First-principles data

compound; symmetry; theory; result
La4AsSe3; No. 221; r²SCAN+rVV10; "states at the Fermi level per eV per atom of its element (La 5d) 0.69; states at the Fermi level per eV per atom of its element (La 4f) 0.17; states at the Fermi level per eV per atom of its element (As 4s) 0.003; states at the Fermi level per eV per atom of its element (As 4p) 0.099; states at the Fermi level per eV per atom of its element (Se 4p) 0.057"
La2Pt6Si; No. 164; r²SCAN; "states at the Fermi level per eV per atom of its element (La 5d) 0.27; states at the Fermi level per eV per atom of its element (La 4f) 0.048; states at the Fermi level per eV per atom of its element (Pt 5d) 0.19; states at the Fermi level per eV per atom of its element (Si 3p) 0.40"
La5Ru2Ag2; Cmce; r²SCAN; "states at the Fermi level per eV per atom of its element (La 5d) 0.66; states at the Fermi level per eV per atom of its element (La 4f) 0.062; states at the Fermi level per eV per atom of its element (Ru 4d) 0.21; states at the Fermi level per eV per atom of its element (Ag 4d) 0.028"
La3IrPt2Zn3; No. 189; r²SCAN; "states at the Fermi level per eV per atom of its element (La 5d) 0.89; states at the Fermi level per eV per atom of its element (La 4f) 0.12; states at the Fermi level per eV per atom of its element (Ir 5d) 0.42; states at the Fermi level per eV per atom of its element (Pt 5d) 0.13; states at the Fermi level per eV per atom of its element (Zn 3d) 0.008"
FrAuGa; No. 64; r²SCAN; "states at the Fermi level per eV per atom of its element (Au 5d) 0.006; states at the Fermi level per eV per atom of its element (Ga 4s) 0.00; states at the Fermi level per eV per atom of its element (Ga 4p) 0.068"
TaRh6Be5; No. 71; r²SCAN; "states at the Fermi level per eV per atom of its element (Ta 5d) 0.21; states at the Fermi level per eV per atom of its element (Rh 4d) 0.28"
Ti5SiSb2; I4/mcm; r²SCAN; "states at the Fermi level per eV per atom of its element (Ti 3d) 1.13; states at the Fermi level per eV per atom of its element (Si 3p) 0.077; states at the Fermi level per eV per atom of its element (Sb 5s) 0.009; states at the Fermi level per eV per atom of its element (Sb 5p) 0.082"
CrFe2Ni9; No. 123; r²SCAN; "states at the Fermi level per eV per atom of its element (Cr 3d) 2.44; states at the Fermi level per eV per atom of its element (Fe 3d) 0.18; states at the Fermi level per eV per atom of its element (Ni 3d) 0.64"
Y4BiSe2; No. 63; r²SCAN+rVV10; "states at the Fermi level per eV per atom of its element (Y 4d) 0.66; states at the Fermi level per eV per atom of its element (Bi 6s) 0.013; states at the Fermi level per eV per atom of its element (Bi 6p) 0.048; states at the Fermi level per eV per atom of its element (Se 4p) 0.047"
FeNi; No. 62; r²SCAN; "states at the Fermi level per eV per atom of its element (Fe 3d) 0.73; states at the Fermi level per eV per atom of its element (Ni 3d) 0.53"
Co3RhTe8; No. 12; r²SCAN+rVV10; "states at the Fermi level per eV per atom of its element (Co 3d) 0.50; states at the Fermi level per eV per atom of its element (Rh 4d) 0.29; states at the Fermi level per eV per atom of its element (Te 5s) 0.012; states at the Fermi level per eV per atom of its element (Te 5p) 0.41"
YRh6Ge4; No. 187; r²SCAN; "states at the Fermi level per eV per atom of its element (Y 4d) 0.33; states at the Fermi level per eV per atom of its element (Rh 4d) 0.43; states at the Fermi level per eV per atom of its element (Ge 4s) 0.047; states at the Fermi level per eV per atom of its element (Ge 4p) 0.14"
Ni3Pt13; Amm2; r²SCAN; "states at the Fermi level per eV per atom of its element (Ni 3d) 1.17; states at the Fermi level per eV per atom of its element (Pt 5d) 1.00"
Mg5Ga12Al2; No. 12; r²SCAN; "states at the Fermi level per eV per atom of its element (Ga 4s) 0.086; states at the Fermi level per eV per atom of its element (Ga 4p) 0.27; states at the Fermi level per eV per atom of its element (Al 3p) 0.19"
TmFe4Ge2; No. 58; r²SCAN; "states at the Fermi level per eV per atom of its element (Tm 5d) 0.38; states at the Fermi level per eV per atom of its element (Fe 3d) 0.50; states at the Fermi level per eV per atom of its element (Ge 4s) 0.017; states at the Fermi level per eV per atom of its element (Ge 4p) 0.24"
Sc2FeRuRh4B2; P4/mbm; r²SCAN; "states at the Fermi level per eV per atom of its element (Sc 3d) 0.25; states at the Fermi level per eV per atom of its element (Fe 3d) 0.11; states at the Fermi level per eV per atom of its element (Ru 4d) 0.21; states at the Fermi level per eV per atom of its element (Rh 4d) 0.19; states at the Fermi level per eV per atom of its element (B 2p) 0.12"
Pd7Al3; C2/m; r²SCAN; "states at the Fermi level per eV per atom of its element (Pd 4d) 0.20; states at the Fermi level per eV per atom of its element (Al 3p) 0.29"
BaCaCuS3; No. 12; r²SCAN; "states at the Fermi level per eV per atom of its element (Ba 5d) 0.076; states at the Fermi level per eV per atom of its element (Ca 3d) 0.068; states at the Fermi level per eV per atom of its element (Cu 3d) 0.88; states at the Fermi level per eV per atom of its element (S 3p) 0.60"
YAu4Bi; No. 216; r²SCAN; "states at the Fermi level per eV per atom of its element (Y 4d) 0.24; states at the Fermi level per eV per atom of its element (Au 5d) 0.019; states at the Fermi level per eV per atom of its element (Bi 6s) 0.010; states at the Fermi level per eV per atom of its element (Bi 6p) 0.20"
ScTa2Ru2; Cmcm; r²SCAN; "states at the Fermi level per eV per atom of its element (Sc 3d) 0.23; states at the Fermi level per eV per atom of its element (Ta 5d) 0.39; states at the Fermi level per eV per atom of its element (Ru 4d) 0.20"
ScNi4Al8; No. 139; r²SCAN; "states at the Fermi level per eV per atom of its element (Sc 3d) 0.71; states at the Fermi level per eV per atom of its element (Ni 3d) 0.41; states at the Fermi level per eV per atom of its element (Al 3p) 0.18"
HfNbRu2; Pmma; r²SCAN; "states at the Fermi level per eV per atom of its element (Hf 5d) 0.20; states at the Fermi level per eV per atom of its element (Nb 4d) 1.20; states at the Fermi level per eV per atom of its element (Ru 4d) 0.64"
Ir2MnAl; No. 123; r²SCAN; "states at the Fermi level per eV per atom of its element (Ir 5d) 0.40; states at the Fermi level per eV per atom of its element (Mn 3d) 0.37; states at the Fermi level per eV per atom of its element (Al 3p) 0.049"
Ti8MnCu3; No. 123; r²SCAN; "states at the Fermi level per eV per atom of its element (Ti 3d) 0.57; states at the Fermi level per eV per atom of its element (Mn 3d) 0.64; states at the Fermi level per eV per atom of its element (Cu 3d) 0.066"
Y8Ag2In; No. 12; r²SCAN; "states at the Fermi level per eV per atom of its element (Y 4d) 0.61; states at the Fermi level per eV per atom of its element (Ag 4d) 0.041; states at the Fermi level per eV per atom of its element (In 5s) 0.019; states at the Fermi level per eV per atom of its element (In 5p) 0.20"
Sc2CoAu; No. 123; r²SCAN; "states at the Fermi level per eV per atom of its element (Sc 3d) 0.41; states at the Fermi level per eV per atom of its element (Co 3d) 0.17; states at the Fermi level per eV per atom of its element (Au 5d) 0.059"
Y4Rh2Pd; No. 166; r²SCAN; "states at the Fermi level per eV per atom of its element (Y 4d) 0.48; states at the Fermi level per eV per atom of its element (Rh 4d) 0.16; states at the Fermi level per eV per atom of its element (Pd 4d) 0.078"
NaSn2Sb2; No. 166; r²SCAN+rVV10; "states at the Fermi level per eV per atom of its element (Sn 5s) 0.14; states at the Fermi level per eV per atom of its element (Sn 5p) 0.26; states at the Fermi level per eV per atom of its element (Sb 5s) 0.015; states at the Fermi level per eV per atom of its element (Sb 5p) 0.67"
Y6As2P3S; No. 12; r²SCAN; "states at the Fermi level per eV per atom of its element (Y 4d) 0.25; states at the Fermi level per eV per atom of its element (As 4s) 0.001; states at the Fermi level per eV per atom of its element (As 4p) 0.060; states at the Fermi level per eV per atom of its element (P 3p) 0.049; states at the Fermi level per eV per atom of its element (S 3p) 0.036"
Ta5AlB2; No. 140; r²SCAN; "states at the Fermi level per eV per atom of its element (Ta 5d) 0.54; states at the Fermi level per eV per atom of its element (Al 3p) 0.098; states at the Fermi level per eV per atom of its element (B 2p) 0.083"
Hf2TiAl3; No. 194; r²SCAN; "states at the Fermi level per eV per atom of its element (Hf 5d) 0.74; states at the Fermi level per eV per atom of its element (Ti 3d) 1.52; states at the Fermi level per eV per atom of its element (Al 3p) 0.19"
WFeCo; No. 74; r²SCAN; "states at the Fermi level per eV per atom of its element (W 5d) 1.22; states at the Fermi level per eV per atom of its element (Fe 3d) 0.79; states at the Fermi level per eV per atom of its element (Co 3d) 1.10"